{"compound": "Cu self-adatom on Cu(100) with 25 at.% Mn in the outermost layer", "method": "GGA-PBEsol", "remark": "the added element's arrangement is assumed", "nearest-neighbour distance to Cu at the preferred adsorption site [Å]": 2.37, "height above the topmost atom of the clean surface at the most stable adsorption site [Å]": 1.47, "net atomic charge from Bader analysis at the most stable site [e]": -0.12, "magnitude of the adatom's Hirshfeld magnetic moment (spin only) at the lowest-energy site [μ_B]": 0.08}